DFT results

NiFeMn₂ (space group P4/mmm), -0.75% equibiaxial strain in (100) by MEAM (force field) → energy relative to the unstrained structure -0.235 meV/atom, average in-plane stress (σxx + σyy)/2 (tensile > 0) 0.562 GPa
Ga₅InN₆ (space group Cm), +3% equibiaxial strain in (001) by GGA-PBEsol → energy relative to the unstrained structure 18.96 meV/atom, average in-plane stress (σxx + σyy)/2 (tensile > 0) 8.627 GPa
MgZn7O8 (space group P3m1), -3% biaxial strain in the (0001) plane, other dimensions held by rigid-ion Morse (force field) → energy relative to the unstrained structure 24.50 meV/atom, average in-plane stress (σxx + σyy)/2 (tensile > 0) -12.04 GPa
S (space group P3121), +2.25% biaxial strain in the (0001) plane by PBE+D3 → energy relative to the unstrained structure 1.626 meV/atom, average in-plane stress (σxx + σyy)/2 (tensile > 0) 0.330 GPa
Ga₄P₂AsSb (space group Amm2), under uniaxial strain of -3% in the [100] direction by SevenNet-0 (machine-learned potential) → energy relative to the unstrained structure 4.539 meV/atom, uniaxial stress (+ tensile, − compressive) -2.067 GPa
Al₂GaN₃ (space group P3̄m1), +2.4% equibiaxial strain in (0001) by SevenNet-l3i5 (machine-learned potential) → energy relative to the unstrained structure 19.07 meV/atom, average in-plane stress (σxx + σyy)/2 (tensile > 0) 13.69 GPa
ZrN (space group P6₃/mmc), -1.5% equibiaxial strain in (0001) by PET-MAD-S 1.6 (machine-learned potential) → energy relative to the unstrained structure 9.410 meV/atom, average in-plane stress (σxx + σyy)/2 (tensile > 0) -8.563 GPa
Ti₃SrBa₂O₉ (space group Amm2), -1.5% equibiaxial strain in (001) by rigid-ion Morse (force field) (remark: doubtful) → energy relative to the unstrained structure 6.332 meV/atom, average in-plane stress (σxx + σyy)/2 (tensile > 0) -5.512 GPa
beta′-RuTa, +2% equibiaxial strain in (110) by PET-OMAD-S (machine-learned potential) → energy relative to the unstrained structure 10.16 meV/atom, average in-plane stress (σxx + σyy)/2 (tensile > 0) 4.959 GPa
AlGa₂InSe₆ (space group R3), biaxially strained by +1.6% in the (0001) plane, cell otherwise fixed by GGA-PBEsol → energy relative to the unstrained structure 5.950 meV/atom, average in-plane stress (σxx + σyy)/2 (tensile > 0) 2.628 GPa
In₈PAs₇ (space group R3), under uniaxial strain of -0.75% in the [11̄00] direction by PET-OMat-S+D3(BJ) (machine-learned potential) → energy relative to the unstrained structure 0.314 meV/atom, uniaxial stress (+ tensile, − compressive) -0.509 GPa
Zr3Ge3N8 (space group Imm2), -1% uniaxial strain along [001] by MACE-MPA-0 (machine-learned potential) → energy relative to the unstrained structure 0.435 meV/atom, uniaxial stress (+ tensile, − compressive) -1.167 GPa
ScNaF₄ (space group P6̄), +2% equibiaxial strain in (112̄0) by GGA-PBEsol → energy relative to the unstrained structure 3.759 meV/atom, average in-plane stress (σxx + σyy)/2 (tensile > 0) 2.864 GPa
GaIn₃PSb₃ (space group Pmm2), under uniaxial strain of +3.6% in the [001] direction by r²SCAN+rVV10 (remark: doubtful) → energy relative to the unstrained structure 5.316 meV/atom
SnSiGe₂ (space group P4̄m2), under uniaxial strain of +1.2% in the [001] direction by PET-MAD-S 1.6 (machine-learned potential) → energy relative to the unstrained structure 0.805 meV/atom, uniaxial stress (+ tensile, − compressive) 0.868 GPa
CuPt-ordered AlGaAs₂, +1.2% equibiaxial strain in (0001) by GGA-PBE → energy relative to the unstrained structure 2.957 meV/atom, average in-plane stress (σxx + σyy)/2 (tensile > 0) 1.709 GPa
BaSrTi2O6 (space group Fm-3m), +2.4% biaxial strain in the (001) plane by rigid-ion Morse (force field) → energy relative to the unstrained structure 9.563 meV/atom, average in-plane stress (σxx + σyy)/2 (tensile > 0) 4.946 GPa
Sn₂MgO₃, sheet, +1% uniaxial strain along the shortest lattice vector by PET-OMAD-S (machine-learned potential) → energy relative to the unstrained structure 0.878 meV/atom, 2D uniaxial stress σ (positive in tension) 0.753 N/m
AlInP₂ (space group P4̄m2), -0.8% equibiaxial strain in (001) by DFT-LDA → energy relative to the unstrained structure 0.987 meV/atom, average in-plane stress (σxx + σyy)/2 (tensile > 0) -0.900 GPa
WS2, sheet, +2% biaxial strain in its plane by GGA-PBE → energy relative to the unstrained structure 12.15 meV/atom, average in-plane stress (tensile positive) 3.273 N/m
KLaTi2O6 (space group Pmm2), +2.4% uniaxial strain along [001] by GGA-PBE → energy relative to the unstrained structure 0.749 meV/atom, uniaxial stress (+ tensile, − compressive) 0.928 GPa
YGe₂NbO₈ (space group I4̄), under uniaxial strain of -2% in the [100] direction by SevenNet-l3i5 (machine-learned potential) → energy relative to the unstrained structure 3.080 meV/atom, uniaxial stress (+ tensile, − compressive) -4.377 GPa
Ge₂BiSbTe₅ (space group Cm), -0.8% equibiaxial strain in (001) by PET-MAD-S 1.6 (machine-learned potential) → energy relative to the unstrained structure 1.085 meV/atom, average in-plane stress (σxx + σyy)/2 (tensile > 0) -0.656 GPa
ZnCd₂Te₃ (space group Imm2), +1.5% axial strain along [001] at fixed cross-section by r²SCAN → energy relative to the unstrained structure 1.323 meV/atom, uniaxial stress (+ tensile, − compressive) 0.854 GPa
In₂Sc₃YN₆ (space group Cm), under uniaxial strain of -1.5% in the [100] direction by GGA-PBE → energy relative to the unstrained structure 1.986 meV/atom, uniaxial stress (+ tensile, − compressive) -3.299 GPa
smithsonite (ZnCO₃) (space group R3̄c), -3% equibiaxial strain in (101̄0) by GGA-PBE → energy relative to the unstrained structure 11.74 meV/atom
Ni₃Co₃Fe₂ (space group Pmmm), +1.5% equibiaxial strain in (001) by SevenNet-0 (machine-learned potential) → energy relative to the unstrained structure 2.328 meV/atom, average in-plane stress (σxx + σyy)/2 (tensile > 0) 2.207 GPa
Ni₆PtIrSi₈ (space group Pm), -2.4% equibiaxial strain in (001) by GFN1-xTB (tight binding) (remark: doubtful: it relaxed to a cell whose proportions differ from the given one's by over 8%) → energy relative to the unstrained structure 6.732 meV/atom, average in-plane stress (σxx + σyy)/2 (tensile > 0) -2.852 GPa
CsInCl2 (space group Cmcm), +3% shear strain between [100] and [001] by GGA-PBE → energy relative to the unstrained structure 0.129 meV/atom, shear stress 0.034 GPa
Pb2CdSn3Te6 (space group P4/mmm), -1% uniaxial strain along [110] by GGA-PBEsol → energy relative to the unstrained structure 1.448 meV/atom, uniaxial stress (+ tensile, − compressive) -1.316 GPa
SnGe (space group P3m1), biaxially strained by +2% in the (0001) plane, cell otherwise fixed by DFT-LDA → energy relative to the unstrained structure 8.263 meV/atom, average in-plane stress (σxx + σyy)/2 (tensile > 0) 2.252 GPa
Ga₄In₂As₅Sb (space group P3m1), +2% axial strain along [112̄0] at fixed cross-section by r²SCAN → energy relative to the unstrained structure 3.321 meV/atom, uniaxial stress (+ tensile, − compressive) 2.131 GPa